{"formula": "aqueous Ga-Sb scission with HF as the etching species (Ga(OH)₂(H₂O)-SbH₂ cluster for GaSb)", "case": "3 additional explicit H₂O, etchant at 1 mol L⁻¹, path starting with binding of the new group at the metal center", "xc": "ωB97M-V/SMD//B3LYP-D4", "remark": "this method missed its lab check; includes the metal's uptake of water; the metal may hold too few waters", "ΔG of the product complex vs. separated reactants (25 °C) [kJ/mol]": 1.0}
{"formula": "hydrolytic cleavage of the Si-Si bond of SiF₃-Si(SiH₃)₃ in liquid water (cluster model for Si)", "case": "+3 explicit H2O, pure H2O, associative", "xc": "PBE0-D3(BJ)/SMD//B3LYP-D4", "remark": "this method missed its lab check", "ΔG of the product complex vs. separated reactants (25 °C) [kJ/mol]": -63.8}
{"formula": "the aqueous cleavage of the Si-O bond of SiF3-OPO(OH)2 (a cluster model of phosphosilicate glass) by water (helped by H3PO4)", "case": "3 further explicit waters, etchant at 1 mol/L, associative path", "xc": "ωB97M-V/SMD//B3LYP-D4", "remark": "this method missed its lab check", "ΔG of the product complex vs. separated reactants (25 °C) [kJ/mol]": -24.0}
{"formula": "Si-Si bond cleavage in SiH(OH)₂-SiH₃ (a cluster model of silicon) by OH⁻ in aqueous solution", "case": "3 extra explicit H2O, [etchant] = 1 M, associative pathway", "xc": "LC-ωPBE-D3(BJ)/SMD//B3LYP-D4", "remark": "this method missed its lab check", "ΔG of the product complex vs. separated reactants (25 °C) [kJ/mol]": -111.4}
{"formula": "aqueous cleavage of the Si-O bond of SiF2-O in the ring SiF2O(SiH2O)2 (a cluster model of strained SiO2) by water", "case": "+3 explicit H2O, pure H2O, associative", "xc": "ωB97M-V/SMD//B3LYP-D4", "remark": "this method missed its lab check", "ΔG of the product complex vs. separated reactants (25 °C) [kJ/mol]": 2.6}
{"formula": "neutral Si–O bond hydrolysis in Si(OH)₂F–OSi(OH)₃ (SiO₂ cluster model) in water", "case": "+3 explicit H2O, pure H2O, associative", "xc": "DLPNO-CCSD(T)/CBS//B3LYP-D4 plus ωB97M-V/SMD solvation", "remark": "this method missed its lab check", "ΔG of the product complex vs. separated reactants (25 °C) [kJ/mol]": 21.3}
{"formula": "Ge–Si bond cleavage in Ge(OH)₃-SiH₃ (a cluster model of SiGe) by HF₂⁻ in aqueous solution", "case": "3 extra explicit H2O, [etchant] = 1 M, associative pathway", "xc": "LC-ωPBE-D3(BJ)/SMD//B3LYP-D4", "remark": "this method missed its lab check", "ΔG of the product complex vs. separated reactants (25 °C) [kJ/mol]": 4.8}
{"formula": "Si–O bond cleavage in SiF₃-OSiH₃ (a cluster model of SiO₂) by HF₂⁻ in aqueous solution", "case": "3 extra explicit H2O, [etchant] = 1 M, associative pathway", "xc": "DLPNO-CCSD(T)/CBS//B3LYP-D4 plus ωB97M-V/SMD solvation", "remark": "this method missed its lab check", "ΔG of the product complex vs. separated reactants (25 °C) [kJ/mol]": -40.0}
{"formula": "breaking of the Si-N bond by HF₂⁻(aq) in SiN_x modeled as the cluster Si(NH₂)(OH)₂-NHSiH₃", "case": "3 extra explicit H2O, [etchant] = 1 M, associative pathway", "xc": "ωB97M-V/C-PCM//B3LYP-D4", "remark": "this method missed its lab check", "ΔG of the product complex vs. separated reactants (25 °C) [kJ/mol]": -40.2}
{"formula": "breaking of the Si-N bond by NH₂O⁻(aq) in SiN_x modeled as the cluster Si(NHSiH₃)₂(OH)-NHSiH₃", "case": "3 extra explicit H2O, [etchant] = 1 M, associative pathway", "xc": "ωB97M-V/C-PCM//B3LYP-D4", "remark": "this method missed its lab check", "ΔG of the product complex vs. separated reactants (25 °C) [kJ/mol]": -26.5}
{"formula": "Si–Ge bond scission in aqueous Si(GeH₃)(OH)₂-GeH₃, a molecular model of SiGe, by H2O with the aid of H₃PO₄", "case": "3 extra explicit H2O, [etchant] = 1 M, associative pathway", "xc": "ωB97M-V/SMD//B3LYP-D4", "remark": "this method missed its lab check", "ΔG of the product complex vs. separated reactants (25 °C) [kJ/mol]": -76.6}
{"formula": "Si–N bond scission in aqueous Si(NH₂)₃-NHSi(CH₃)₃, a molecular model of SiCN, by H2O with the aid of H₃PO₄", "case": "3 extra explicit H2O, [etchant] = 1 M, associative pathway", "xc": "LC-ωPBE-D3(BJ)/SMD//B3LYP-D4", "remark": "this method missed its lab check", "ΔG of the product complex vs. separated reactants (25 °C) [kJ/mol]": -127.8}
{"formula": "aqueous Si-O scission with HF as the etching species (Si(OSiH₃)(OH)F-OSiH₃ cluster for SiO₂)", "case": "3 extra explicit H2O, [etchant] = 1 M, associative pathway", "xc": "r2SCAN-D4/SMD//B3LYP-D4", "remark": "this method missed its lab check", "ΔG of the product complex vs. separated reactants (25 °C) [kJ/mol]": 17.7}
{"formula": "aqueous reaction In(OH)₂(H₂O)-OSi(OH)₃ + F⁻ (In–O cleavage, In silicate cluster model)", "case": "3 additional explicit H₂O, etchant at 1 mol L⁻¹, path starting with binding of the new group at the metal center", "xc": "ωB97M-V/C-PCM//B3LYP-D4", "remark": "this method missed its lab check; includes the metal's uptake of water; the metal may hold too few waters; forms with a further bridge, which can be much lower, were left out", "ΔG of the product complex vs. separated reactants (25 °C) [kJ/mol]": -36.6}
{"formula": "aqueous cleavage of the Ga-O bond of [Ga(OH)3-OSi(OH)3]⁻ (a cluster model of a silicate of Ga) by HF with H3O⁺", "case": "reactants plus 3 explicit H2O, preformed etchant complex conc. 1 M, incoming group attaches to the metal first", "xc": "LC-ωPBE-D3(BJ)/SMD//B3LYP-D4", "remark": "this method missed its lab check; includes the metal's uptake of water; the metal may hold too few waters; forms with a further bridge, which can be much lower, were left out", "ΔG of the product complex vs. separated reactants (25 °C) [kJ/mol]": -43.4}
{"formula": "the aqueous cleavage of the Si-O bond of Si(OH)2F-OSiH3 (a cluster model of SiO2) by H2SO4", "case": "3 further explicit waters, etchant at 1 mol/L, its parts already together, associative path", "xc": "ωB97M-V/SMD//B3LYP-D4", "remark": "this method missed its lab check", "ΔG of the product complex vs. separated reactants (25 °C) [kJ/mol]": 45.6}
{"formula": "aqueous cleavage of the Si-F bond of Si(OSiH3)3-F (a cluster model of fluorinated SiO2) by water (helped by F⁻)", "case": "3 extra explicit H2O, [etchant] = 1 M, associative pathway", "xc": "LC-ωPBE-D3(BJ)/SMD//B3LYP-D4", "remark": "this method missed its lab check", "ΔG of the product complex vs. separated reactants (25 °C) [kJ/mol]": 23.0}
{"formula": "reaction in which HF₂⁻, accompanied by NH₄⁺, splits the Si–N bond of the silicon nitride model fragment Si(NH₂)₂(OH)-NHSiH₃ in an aqueous medium", "case": "microsolvated by 3 additional H2O, c(preassociated etchant) = 1 mol/L, associative path", "xc": "ωB97M-V/C-PCM//B3LYP-D4", "remark": "this method missed its lab check", "ΔG of the product complex vs. separated reactants (25 °C) [kJ/mol]": -48.9}
{"formula": "the aqueous cleavage of the Si-Si bond of SiH2(OH)-Si(GeH3)3 (a cluster model of SiGe) by HF", "case": "3 further explicit waters, etchant at 1 mol/L, associative path", "xc": "ωB97M-V/SMD//B3LYP-D4", "remark": "this method missed its lab check", "ΔG of the product complex vs. separated reactants (25 °C) [kJ/mol]": -88.3}
{"formula": "aqueous Ge-O scission with HF as the etching species (GeCl(OH)₂-OGeH₃ cluster for GeO₂)", "case": "3 extra explicit H2O, [etchant] = 1 M, associative pathway", "xc": "r2SCAN-D4/SMD//B3LYP-D4", "remark": "this method missed its lab check", "ΔG of the product complex vs. separated reactants (25 °C) [kJ/mol]": 2.7}
{"formula": "breaking of the Si-N bond by H₂F₃⁻(aq) in SiN_x modeled as the cluster Si(OH)₃-N(SiH₃)₂", "case": "3 extra explicit H2O, [etchant] = 1 M, associative pathway", "xc": "LC-ωPBE-D3(BJ)/SMD//B3LYP-D4", "remark": "this method missed its lab check", "ΔG of the product complex vs. separated reactants (25 °C) [kJ/mol]": -13.2}
{"formula": "attack of HF₂⁻, accompanied by NH₄⁺, that cleaves the Al–N bond of Al(OH)₂(H₂O)-NHAl(OH)₂(H₂O) (a molecular model of AlN) in water", "case": "reactants plus 3 explicit H2O, preformed etchant complex conc. 1 M, incoming group attaches to the metal first", "xc": "r2SCAN-D4/SMD//B3LYP-D4", "remark": "this method missed its lab check; includes the metal's uptake of water; the metal may hold too few waters; forms with a further bridge, which can be much lower, were left out", "ΔG of the product complex vs. separated reactants (25 °C) [kJ/mol]": -106.3}
{"formula": "Sn–O bond-breaking step in the wet etching of SnO₂ (modeled by the Sn(OH)₃-OSn(OH)₃ cluster) by aqueous HO₂⁻ with retention of the etchant's O–O bond", "case": "3 additional explicit H₂O, etchant at 1 mol L⁻¹, path starting with binding of the new group at the metal center", "xc": "ωB97M-V/SMD//B3LYP-D4", "remark": "this method missed its lab check; includes the metal's uptake of water; the metal may hold too few waters; forms with a further bridge, which can be much lower, were left out", "ΔG of the product complex vs. separated reactants (25 °C) [kJ/mol]": -94.8}
{"formula": "the aqueous cleavage of the Si-C bond of Si(OH)3-C≡CH (a cluster model of a low-k film, as made or after a plasma) by HF2⁻", "case": "3 further explicit waters, etchant at 1 mol/L, associative path", "xc": "LC-ωPBE-D3(BJ)/SMD//B3LYP-D4", "remark": "this method missed its lab check", "ΔG of the product complex vs. separated reactants (25 °C) [kJ/mol]": -54.3}